Simulation summary

| Compound | Symmetry | Theory | Formation energy from the elements [eV per atom] |
|---|---|---|---|
| NiV2Se6 | C2/m | rVV10 | -0.47 |